Calculated properties

| Crystal | Theory | Remark | Log10 of the desorption rate constant in s⁻¹ (200 °C) | Log10 of the desorption rate constant in s⁻¹ (300 °C) | Log10 of the desorption rate constant in s⁻¹ (400 °C) |
|---|---|---|---|---|---|
| MoOCl3/Mo(110) | detailed balance with unit sticking on rev-vdW-DF2 | this method missed its lab check on binding energies; some starts fell apart, so it may be short-lived | -37.1 | -27.3 | -20.5 |